formula & symmetry & functional & result \\
\hline
KMnAlO$_{4}$ & P2/m & r2SCAN+U & oxygen 2p occupation number per atom 5.1; VBM-referenced center of mass of the occupied O 2p partial DOS -2.15 eV \\
PbBi$_{4}$S$_{7}$ & Cm & r2SCAN+rVV10 & lead 6s occupation number per atom 1.9; VBM-referenced center of mass of the occupied Pb 6s partial DOS -6.76 eV; lead 6p occupation number per atom 1.5; bismuth 6s occupation number per atom 2.0; VBM-referenced center of mass of the occupied Bi 6s partial DOS -10.01 eV; bismuth 6p occupation number per atom 2.2 \\
Pd$_{2}$Au$_{13}$ & P$\bar{1}$ & r²SCAN & palladium 4d occupation number per atom 9.5; E$_{F}$-referenced center of mass of the occupied Pd 4d partial DOS -2.16 eV; gold 5d occupation number per atom 9.8; E$_{F}$-referenced center of mass of the occupied Au 5d partial DOS -4.23 eV \\
KCeBe2H8 & R-3m & r²SCAN & hydrogen 1s occupation number per atom 1.1; VBM-referenced center of mass of the occupied H 1s partial DOS -4.01 eV \\
Ca3In2O6 & Pmc21 & r²SCAN & indium 5s occupation number per atom 0.6; VBM-referenced center of mass of the occupied In 5s partial DOS -4.60 eV; indium 5p occupation number per atom 0.8; VBM-referenced center of mass of the occupied In 5p partial DOS -2.75 eV; oxygen 2p occupation number per atom 5.2; VBM-referenced center of mass of the occupied O 2p partial DOS -1.61 eV \\
(NH$_{4}$)$_{2}$Fe(SO$_{4}$)$_{2}$·6H$_{2}$O & P2$_{1}$/c & r2SCAN+U+rVV10 & nitrogen 2p occupation number per atom 4.2; VBM-referenced center of mass of the occupied N 2p partial DOS -8.88 eV; hydrogen 1s occupation number per atom 0.4; VBM-referenced center of mass of the occupied H 1s partial DOS -9.06 eV; iron 3d occupation number per atom 6.2; VBM-referenced center of mass of the occupied Fe 3d partial DOS -3.10 eV \\
BaMnO$_{4}$ & P2$_{1}$2$_{1}$2$_{1}$ & r2SCAN+U & barium 5p occupation number per atom 5.9; VBM-referenced center of mass of the occupied Ba 5p partial DOS -11.23 eV; manganese 3d occupation number per atom 4.8; VBM-referenced center of mass of the occupied Mn 3d partial DOS -5.15 eV; oxygen 2p occupation number per atom 4.8; VBM-referenced center of mass of the occupied O 2p partial DOS -3.33 eV \\
C$_{34}$H$_{32}$CoN$_{6}$O$_{6}$ & P$\bar{1}$ & r2SCAN+rVV10 & nitrogen 2p occupation number per atom 3.1; VBM-referenced center of mass of the occupied N 2p partial DOS -5.11 eV; hydrogen 1s occupation number per atom 0.6; VBM-referenced center of mass of the occupied H 1s partial DOS -7.01 eV; cobalt 3d occupation number per atom 7.2; VBM-referenced center of mass of the occupied Co 3d partial DOS -1.78 eV \\
SrSc$_{4}$Pt$_{5}$ & P4/mmm & r²SCAN & scandium 3d occupation number per atom 1.8; E$_{F}$-referenced center of mass of the occupied Sc 3d partial DOS -3.05 eV; platinum 5d occupation number per atom 9.1; E$_{F}$-referenced center of mass of the occupied Pt 5d partial DOS -3.58 eV \\
Ca2Rh3As4 & Fmmm & r²SCAN & rhodium 4d occupation number per atom 8.3; E$_{F}$-referenced center of mass of the occupied Rh 4d partial DOS -3.08 eV; arsenic 4s occupation number per atom 1.7; E$_{F}$-referenced center of mass of the occupied As 4s partial DOS -11.31 eV; arsenic 4p occupation number per atom 3.7; E$_{F}$-referenced center of mass of the occupied As 4p partial DOS -3.64 eV \\
LaNiRhSbAs & P4/nmm & r²SCAN & arsenic 4s occupation number per atom 1.6; E$_{F}$-referenced center of mass of the occupied As 4s partial DOS -11.51 eV; arsenic 4p occupation number per atom 3.6; E$_{F}$-referenced center of mass of the occupied As 4p partial DOS -3.97 eV \\
Cs2NbCl5F & I4mm & r2SCAN+rVV10 & fluorine 2p occupation number per atom 5.5; VBM-referenced center of mass of the occupied F 2p partial DOS -6.32 eV \\